HSE predicts that Mg on Si's site next to Si on C's site in 4H-SiC [P63mc] (4H polytype, charge +1, spin 1/2, on the hexagonal site of Si and the quasi-cubic site of C, about Cs symmetry, nucleus: Si with 3 Si at 2.30 to 2.47 Å, 2 C at 2.31 to 2.33 Å and 1 Mg at 2.46 Å, part of the defect and with the most spin) (remark: this charge is never the stable one) has an atomic spin population (Voronoi partitioning) of 0.182 electrons, a local s-channel spin population (PAW-sphere projection) of -0.005 electrons, a p-orbital spin population in the atom's PAW sphere of 0.053 electrons and a d-projected spin magnetization within the atom's PAW sphere of 0.025 electrons.
HSE predicts that an Os$_\text{Hf}$ center in monoclinic hafnia (charge 0, spin 1, about C1 symmetry, nucleus: Os with 6 O at 1.94 to 2.17 Å, part of the defect and with the most spin) has an atomic spin population (Voronoi partitioning) of 1.532 electrons, a local s-channel spin population (PAW-sphere projection) of 0.083 electrons, a p-orbital spin population in the atom's PAW sphere of 0.012 electrons, a d-projected spin magnetization within the atom's PAW sphere of 1.512 electrons and a f-orbital spin population in the atom's PAW sphere of -0.008 electrons.
HSE predicts that the (F$_\text{O}$ + Y$_\text{Zr}$) complex in HZO [Pc] (polar orthorhombic phase, Hf and Zr in alternate (001) planes, charge -1, spin 1/2, on the O site with 1 Hf and 2 Zr at a mean 2.11 Å, about C1 symmetry, nucleus: Hf with 7 O at 2.05 to 2.25 Å, 3.24 Å from the atom with the most spin) (remark: this charge is never the stable one) has an atomic spin population (Voronoi partitioning) of 0.067 electrons, a p-orbital spin population in the atom's PAW sphere of 0.001 electrons and a d-projected spin magnetization within the atom's PAW sphere of 0.053 electrons.
HSE predicts that Ga on Sn's site next to Ta on Sn's site in rutile SnO2 [P42/mnm] (charge +1, spin 1/2, about Cs symmetry, nucleus: Sn with 6 O at 2.05 to 2.09 Å, 4.86 Å from the atom with the most spin, mean of 2 alike) has an atomic spin population (Voronoi partitioning) of 0.000 electrons.
DD-PBE0 on HSE06 geometries predicts that a Sb$_\text{Ga}$ center in zincblende gallium(III) phosphide [F$\bar{4}$3m] (charge -1, spin 1/2, about C3v symmetry, nucleus: P with 4 Ga at 2.36 to 2.37 Å, 6.65 Å from the atom with the most spin, mean of 3 alike) has an atomic spin population (Voronoi partitioning) of 0.010 electrons.
DD-PBE0 on HSE06 geometries predicts that Si on Zr's site next to Ti on Zr's site in monoclinic ZrO2 [P21/c] (charge -1, spin 1/2, about C1 symmetry, nucleus: Si with 4 O at 1.64 to 1.71 Å and 1 Ti at 2.84 Å, part of the defect, 2.84 Å from the atom with the most spin) has an atomic spin population (Voronoi partitioning) of 0.001 electrons.
PBEsol on HSE06 geometries gives Au on Si's site next to Sb on Si's site in diamond cubic Si [Fd-3m] (charge -1, spin 1/2, about Cs symmetry, nucleus: Si with 3 Si at 2.32 to 2.37 Å and 1 Au at 2.37 Å, 2.37 Å from the atom with the most spin, mean of 2 alike) an atomic spin population (Voronoi partitioning) of 0.142 electrons.
r2SCAN on HSE06 geometries predicts that a Pd$_\text{C}$ center in carbon [Fd$\bar{3}$m] (charge -1, spin 3/2, about Td symmetry, nucleus: C with 4 C at 1.54 Å, 4.62 Å from the atom with the most spin, mean of 4 alike) has an atomic spin population (Voronoi partitioning) of 0.002 electrons.
r2SCAN on HSE06 geometries gives Mg on Ge's site in diamond-cubic Ge [Fd-3m] (at the measured lattice, charge -1, spin 1/2, about Cs symmetry, nucleus: Ge with 4 Ge at 2.45 Å, 3.88 Å from the atom with the most spin, mean of 2 alike) (remark: not fully relaxed; probably depends on the cell's size; sensitive to the k-mesh) an atomic spin population (Voronoi partitioning) of 0.029 electrons.
PBEsol on HSE06 geometries gives the (As$_\text{Ga}$ + Ga$_\text{As}$) complex in zincblende gallium(III) arsenide [F$\bar{4}$3m] (charge +1, spin 1/2, about Cs symmetry, nucleus: As with 4 Ga at 2.45 to 2.46 Å, 8.0 Å from the atom with the most spin, mean of 2 alike) (remark: probably depends on the cell's size; sensitive to the k-mesh) an atomic spin population (Voronoi partitioning) of 0.024 electrons.
DD-PBE0 on HSE06 geometries predicts that the (Ge$_\text{Al}$ + Va$_\text{N}$) complex in wurtzite aluminum nitride (charge -3, spin 1/2, about Cs symmetry, nucleus: Al with 4 N at 1.83 to 2.02 Å, 2.77 Å from the atom with the most spin) has an atomic spin population (Voronoi partitioning) of -0.001 electrons.